LDA run on VTaO4 (vanadium tantalum oxide) (Cmmm) finished: enthalpy of formation = -2.88 eV/atom
PBEsol run on ScCu2GaO4 (scandium copper gallium oxide) (P312) finished: enthalpy of formation = -1.88 eV/atom
PBE+D3 run on Cd4SbB3O10 (Cm) finished: enthalpy of formation = -1.69 eV/atom
PET-OMat-S (machine-learned potential) run on Ni-Cu compound NiCu7 (Cmmm) finished: enthalpy of formation = 0.00 eV/atom
LDA run on W3VO8 (tungsten vanadium oxide) (C2/m) (remark: doubtful: it includes the strain energy of another functional's geometry) finished: enthalpy of formation = -2.38 eV/atom
PBE run on K5NI2 (P4/mmm) finished: enthalpy of formation = -0.50 eV/atom
TPSS run on HfVSi2 (hafnium vanadium silicide) (R-3m) (remark: doubtful: it includes the strain energy of another functional's geometry) finished: enthalpy of formation = -0.38 eV/atom
PBEsol run on Rh-Cu-Al compound RhCuAl4 (P4/mmm) finished: enthalpy of formation = -0.35 eV/atom
PBEsol run on Sb3Ga2PAs4 (R3m) (remark: doubtful: the cells may differ in a second way, such as a distortion that only some of them made, so their differences needn't come from the stated change) finished: enthalpy of formation = -0.07 eV/atom
LDA run on Mn-Fe-Pd compound MnFePd6 (Fm-3m) (remark: doubtful: it includes the strain energy of another functional's geometry) finished: enthalpy of formation = -0.06 eV/atom
LDA run on LiAg2Sb (lithium silver antimonide) (Fm-3m) (remark: doubtful: it includes the strain energy of another functional's geometry) finished: enthalpy of formation = -0.20 eV/atom
r2SCAN run on AuCuGa2O4 (P-6m2) (remark: doubtful: it includes the strain energy of another functional's geometry) finished: enthalpy of formation = -1.45 eV/atom
PET-OMat-S (machine-learned potential) run on TaSi5C5Sn (P3m1) finished: enthalpy of formation = 0.17 eV/atom
PBE run on Zn2HgSTe2 (P3m1) finished: enthalpy of formation = -0.36 eV/atom
PBE run on KLaRu2O6 (potassium lanthanum ruthenium oxide) (P4/mmm) finished: enthalpy of formation = -1.69 eV/atom
PBE run on MgHg5O6 (Cm) finished: enthalpy of formation = -0.57 eV/atom